Calculated properties

brookite (TiO2)
functional: GFN1-xTB (tight binding)
computed band gap: 2.1 eV
expt.: band gap 3.0 eV (brookite)

rhombohedral AuAlSe2 (R-3m, rhombohedral), in the unit cell of AuAlS2
functional: AM05
computed band gap: 1.1 eV

cubic Sr2AuAs (Fm-3m, cubic)
functional: hybrid DFT (HSE06)
computed band gap: 0.8 eV

cubic Ba2ScFeO6 (Fm-3m, cubic)
functional: AM05
remark: not the ground state; doubtful: the gap is so narrow that the bands may be crossed or inverted
computed band gap: 0.1 eV

Rb2AcBiS4 (P2/m), at 6 GPa
functional: DD-RSH-CAM
computed band gap: 3.2 eV

LiTi2C (R3m)
functional: hybrid DFT (HSE06)
computed band gap: 0.0 eV

tetragonal Ti3Ni2Ga (P4/mmm, tetragonal), in the unit cell of Sc3Ni2Ga
functional: BEEF-vdW
computed band gap: 0.0 eV

monoclinic Bi2P2Te4IBr3 (Cm, monoclinic)
functional: GW (G₀W₀@r2SCAN)
computed band gap: 1.0 eV